Simulation summary

PBEsol run on TiWN2 in R-3m finished: lattice constant a = 2.980 angstrom, unit-cell edge length c = 15.02 angstrom, ρ_calc = 11.20 g/cm3, mean nearest-neighbour (NN) spacing = 2.112 angstrom
PBEsol run on CoPd in R-3m, -0.5% uniaxial strain parallel to [0001] finished: lattice constant a = 2.645 angstrom, unit-cell edge length c = 12.65 angstrom, ρ_calc = 10.75 g/cm3, mean nearest-neighbour (NN) spacing = 2.603 angstrom, min. Pd–1NN distance = 2.603 angstrom, distance from palladium to the furthest atom in its first coordination sphere = 2.645 angstrom
PBEsol run on BaPbHfZrO6 in Pmmm finished: lattice constant a = 4.152 angstrom, lattice constant b = 5.870 angstrom, unit-cell edge length c = 5.870 angstrom, ρ_calc = 8.244 g/cm3, mean nearest-neighbour (NN) spacing = 2.244 angstrom, min. Pb–1NN distance = 2.935 angstrom
rev-vdW-DF2 run on Sn2Si4C5Ge in P3m1 finished: lattice constant a = 3.173 angstrom, unit-cell edge length c = 19.19 angstrom, ρ_calc = 4.787 g/cm3, mean nearest-neighbour (NN) spacing = 1.995 angstrom, min. Sn–1NN distance = 2.069 angstrom, distance from tin to the furthest atom in its first coordination sphere = 2.286 angstrom